{"formula": "Li3Co3CrO8", "sg": "C2/m", "xc": "r²SCAN+U shifted to the HSE06 gap", "refractive index along the b axis at 589 nm": 2.68, "refractive index at 589 nm normal to the ab plane": 2.31, "refractive index na at 589 nm": 2.59}
{"formula": "AgMgPdF6", "sg": "C2/c", "xc": "r²SCAN shifted to the HSE06 gap", "refractive index along the b axis at 589 nm": 1.70, "n(589 nm) at 28° from the a axis": 1.98, "refractive index n for 589 nm light polarised at 29° to the c axis": 2.29}
{"formula": "SmHCl2", "sg": "R3m", "xc": "r²SCAN+rVV10 shifted to the HSE06 gap", "ordinary refractive index at 589 nm": 2.05, "refractive index at 589 nm for light polarized along c": 1.90}
{"formula": "BaPbBr4", "sg": "P4/mmm", "xc": "r²SCAN shifted to the HSE06 gap + spin-orbit coupling", "ordinary refractive index at 589 nm": 2.17, "refractive index at 589 nm for light polarized along c": 2.15}
{"formula": "Gd3UO4Cl4", "sg": "Pmm2", "xc": "r²SCAN+U shifted to the HSE06 gap", "refractive index na at 589 nm": 2.08, "refractive index along the b axis at 589 nm": 2.08, "refractive index at 589 nm for light polarized along c": 2.03}
{"formula": "LiNb13O33", "sg": "C2/m", "xc": "r²SCAN shifted to the HSE06 gap", "n(589 nm) at 4° from the a axis": 2.17, "refractive index along the b axis at 589 nm": 2.23, "index of refraction at 589 nm almost perpendicular to the ab-plane": 2.26}
{"formula": "SmF3", "sg": "Pnma", "xc": "r²SCAN shifted to the HSE06 gap", "refractive index na at 589 nm": 1.61, "refractive index along the b axis at 589 nm": 1.60, "refractive index at 589 nm for light polarized along c": 1.58, "measured": "SmF3 (phase not stated): refractive index = 1.595 (at 589 nm, only one index listed)"}
{"formula": "hafnium dioxide", "sg": "Pbcn", "xc": "r²SCAN shifted to the HSE06 gap", "refractive index na at 589 nm": 2.02, "refractive index along the b axis at 589 nm": 2.04, "refractive index at 589 nm for light polarized along c": 2.09, "measured": "HfO2 (phase not stated): refractive index = 2.122 (at 589 nm), refractive index = 1.95 (infrared)"}
{"formula": "Sr2Co(CO3)F5", "sg": "P21/c", "xc": "r²SCAN+U shifted to the HSE06 gap", "refractive index along the b axis at 589 nm": 1.56, "n(589 nm) at 37° from the a axis": 1.63, "refractive index n for 589 nm light polarised at 53° to the c axis": 1.72}
{"formula": "CaBiVO5", "sg": "Pbca", "xc": "r²SCAN shifted to the HSE06 gap", "refractive index na at 589 nm": 2.12, "refractive index along the b axis at 589 nm": 2.14, "refractive index at 589 nm for light polarized along c": 2.12}
{"formula": "K2PmSmTe4", "sg": "P2/m", "xc": "r²SCAN+rVV10 shifted to the HSE06 gap", "refractive index at 589 nm normal to the ab plane": 2.63, "refractive index along the b axis at 589 nm": 2.99, "refractive index na at 589 nm": 2.99}
{"formula": "SrBiAuTe3", "sg": "P21/m", "xc": "r²SCAN+rVV10 shifted to the HSE06 gap", "n(589 nm) at 4° from the a axis": 4.37, "refractive index along the b axis at 589 nm": 4.89, "index of refraction at 589 nm almost perpendicular to the ab-plane": 5.19}
{"formula": "RhSbS", "sg": "Pca21", "xc": "r²SCAN shifted to the HSE06 gap", "refractive index na at 589 nm": 5.25, "refractive index along the b axis at 589 nm": 5.22, "refractive index at 589 nm for light polarized along c": 5.25}
{"formula": "Cu2ZrTeSe2", "sg": "C2/m", "xc": "r²SCAN shifted to the HSE06 gap", "n(589 nm) at 39° from the a axis": 3.66, "refractive index along the b axis at 589 nm": 4.03, "refractive index n for 589 nm light polarised at 32° to the c axis": 4.82}
{"formula": "Tl3Mn2SnCl9", "sg": "P-3m1", "xc": "r²SCAN+U+rVV10 shifted to the HSE06 gap", "ordinary refractive index at 589 nm": 2.08, "refractive index at 589 nm for light polarized along c": 2.10}
{"formula": "Ag2Ru2O7", "sg": "C2/m", "xc": "r²SCAN shifted to the HSE06 gap", "index of refraction at 589 nm almost perpendicular to the ab-plane": 3.25, "refractive index along the b axis at 589 nm": 3.07, "n(589 nm) at 3° from the a axis": 4.44}